First-principles data

1. MgSe [I-43m]: HSEsol calculated band-gap energy 3.6 eV; vs experiment: MgSe (zinc blende, F-43m): band gap 4.05 eV (300 K)
2. trigonal W2Al [P-3m1, #164], (11-20) surface, film thickness 6.6 Å: DFT-PBEsol specific surface energy 2.7 J m⁻²
3. rhombohedral MgCd4S2Te3 [R3m, #160], (11-20) surface, film thickness 8.8 Å: DFT-PBEsol EA 4.0 eV
4. Sr2Pt3Zn6 [P-62m], (10-10) surface, 20.0 Å film: PET-OMat-S (machine-learned potential) specific surface energy 0.7 J m⁻²
5. rhombohedral MgS2C2O6F6 [R-3, #148]: SevenNet-l3i5+D3(BJ) (machine-learned potential) V/N 13 Å³/atom
6. alpha-Na2UO4, (100) surface, film thickness 11.4 Å: HISS+SOC E_vac − E_VBM 7.2 eV
7. chalcopyrite CdSnSb2: r2SCAN+SOC (remark: doubtful: the gap is so narrow that the bands may be crossed or inverted) calculated lowest direct bandgap 0.032 eV
8. Pd8Cu [I4/mmm], (110) surface, 11.5 Å film: PET-OMat-S (machine-learned potential) specific surface energy 1.5 J m⁻²
9. pyroxene-type BiGaO3, (001) surface, film thickness 9.9 Å: r2SCAN+SOC EA 2.8 eV
10. L12 Fe3Ga, tungsten atom occupying a gallium lattice site, 1 out of 8: MS-PBEl (remark: doubtful: it includes the strain energy of another functional's geometry) ΔE_sub 2.1 eV
11. LiIrBi2O6 [R3], neutral O vacancy (next to 1 Ir), 30-atom cell, from the pure elements: DFT-r2SCAN E_f 2.9 eV
12. MgSiO3 perovskite, tantalum atom occupying a magnesium lattice site, 1 out of 8: TM (remark: doubtful: it includes the strain energy of another functional's geometry) ΔE_sub 8.3 eV
13. 3R-CuGaO2, (10-10) surface, film thickness 6.0 Å: DFT-PBEsol specific surface energy 1.7 J m⁻²
14. orthorhombic NaHF2 [Pnnm, #58], (001) surface, film thickness 5.2 Å: DFT-PBEsol EA 1.4 eV
15. triclinic InGa3Al4N8 [P1, #1], neutral native indium interstitial, calculated in a cell of 32 atoms: SCAN+rVV10 calculated energy separation between the highest filled and lowest empty states 0.190 eV
16. orthorhombic La2AgCu [Pmn21, #31], (100) surface, film thickness 9.4 Å: DFT-PBEsol specific surface energy 1.0 J m⁻²
17. Li3YAs2 [P-3m1]: PET-MAD-S 1.6 (machine-learned potential) (remark: without LO-TO splitting) highest optical phonon frequency at Γ 434 cm⁻¹
18. monoclinic WReS3Se [Cm, #8]: HSE06+D3(BJ) DOS within ~0.2 eV of EF 0.341 states/eV per atom
19. FeSb2O6 [P42/mnm], (100) surface, 9.4 Å film: DFT-r2SCAN DOS within ~0.2 eV of EF 0.210 states/eV per atom
20. tetragonal RbLiZnSe2 [I-4m2, #119], neutral vacant zinc site, 25 atoms per supercell, pure elements as reference: PET-OMat-S (machine-learned potential) E_f 3.0 eV
21. Hf5Ti3C8 [P1]: r2SCAN+SOC DOS within ~0.4 eV of EF 0.136 states/eV per atom
22. monoclinic ZrVTe4 [P2/m, #10], isolated sheet, 2 monolayers: DFT (LDA) highest spin moment of any atom 1.273 μB
23. monoclinic Bi2Se3 [P21/m, #11], neutral antisite selenium on the bismuth sublattice (site 2 of 2), 40-atom simulation cell, Se-rich chemical potentials: optPBE-vdW (remark: doubtful: it includes the strain energy of another functional's geometry) E_f 1.0 eV
24. alpha-Si3N4, tin atom occupying a silicon lattice site (site 2 of 2), 1 out of 12: DFT-r2SCAN length of lattice vector a 7.887 angstrom, lattice constant c 5.684 angstrom, mean distance between the dopant and its 4 nearest neighbours 1.976 angstrom, change in cell volume per atom 4.330 %